Simulation summary

Hg3Se2Te (space group #25) was studied in GGA-PBEsol (remark: without LO-TO splitting), where its highest optical phonon frequency at Γ equals 169 cm⁻¹.
Within optB88-vdW, Ni2In (space group Fd-3m) is found to have a density of states N(E) averaged over approximately E_F ± 0.2 eV of 1.313 states/eV per atom.
Within SOGGA, CsLiCdTe2 (space group I-4m2) is found to have a V/N of 32.1 Å3/atom.
Y3Rh2In (space group #123) was studied in r2SCAN+SOC, where its V/N equals 22.2 Å3/atom.
Within N12, MgZr3N (space group Pm-3m) is found to have a bulk elastic modulus of 137 GPa.
YScPdPt (space group #38) was studied in r2SCAN+SOC, where its V/N equals 20.4 Å3/atom.
ordered Ba0.5Ca0.5Ag2Si2 (space group #65) was studied in r²SCAN, where its density of states N(E) averaged over approximately E_F ± 0.2 eV equals 0.293 states/eV per atom.
Within GGA-PBEsol, Au2SnSTe2 (space group #156) is found to have a density of states N(E) averaged over approximately E_F ± 0.2 eV of 0.511 states/eV per atom.